Calculated properties

WC run on AlB2-type ZrB₂(112̄0) in P6/mmm, no. 191, 9.4 Å film (remark: doubtful: the k-mesh, or the interpolation on it, may be too coarse) finished: N(E) within ~0.2 eV of E_F = 0.433 states/eV per atom